DFT results

amorphous SiOCN with 11% H (modelled as Si40O40N18C10H14), reaction Si-N + H2S → Si-SH + H-N of one molecule with one Si-N bond, at one 1.74 Å bond picked as typical, with the attacked Si bonded to 2 O and 2 N, and the leaving N to 3 Si at angles of 107° and 124° to the bond, in the product / r²SCAN+rVV10 (remark: the glass is a bond-switching model) / Si–N distance for the scissile bond (attacked to departing atom): 2.76 angstrom / d(Si–S) between the attacked atom and the S from the molecule: 2.18 angstrom / internuclear distance r from the transferred H to the S of the attacking molecule: 2.22 angstrom / d(N_leaving–H_transferred): 1.02 angstrom